First-principles data

| formula | system | functional | remark | result |
|---|---|---|---|---|
| bare hexagonal La2O3(0001) | surface O atom (bonded to H and 3 La; 0.4 Å above the adsorbate-free surface's top heavy atom) beside reacted acetylacetone (enol) (split into C5H7O2 (on La) and H (on O)), coverage 0.83 per nm² | r2SCAN on r2SCAN+rVV10 geometries | other products may be lower | Q_Bader of O (ground state) -1.39 e |
| encounter complex for gas-phase conversion of WBr5 and Al(C2H5)3 into W(C2H5)Br4 and Al(C2H5)2Br by ligand exchange | doublet spin state | PBE0-D3(BJ)//ωB97X-D3(BJ) | not checked against measurements; strong spin-orbit coupling is left out | 298 K enthalpy referenced to the isolated reactants -44.0 kJ mol⁻¹ |